DFT results

Within PBEsol, KLiCdO2 in #12 is found to have a volume of 15.1 Å³ per atom.
CSe2 in #136 (initialized in the P41212 phase) was studied in rVV10, where its volume equals 29.5 Å³ per atom.
TiFe2Al in #123 (biaxial ε∥ = -2.25%, (100) plane) was studied in PBEsol, where its lowest optical phonon at the zone centre (negative if imaginary) equals 206.2 cm⁻¹.
Cd2N in #60 was studied in PBEsol, where its energy of formation equals 0.54 eV per atom.
Ti3Nb4N7 in #166 (6 GPa) was studied in SOGGA, where its density of states within about 0.4 eV of the Fermi level equals 0.439 states/eV per atom.
Within r2SCAN, Cs2UO2Cl4 in C2/m (+3% biaxial strain in the (010) plane) is found to have a calculated smallest direct gap of 2.637 eV.
Within r2SCAN, Pt4Ag3Sn in #139 (+2.4% biaxial strain in (110), no Poisson relaxation) is found to have an energy relative to the unstrained cell of 20.67 meV/atom and a mean in-plane stress, positive in tension of 7.772 GPa.
Within vdW-DF-C09, Mn7In2O6 in #12 (remark: doubtful: it includes the strain energy of another functional's geometry) is found to have an energy of formation of -1.00 eV per atom.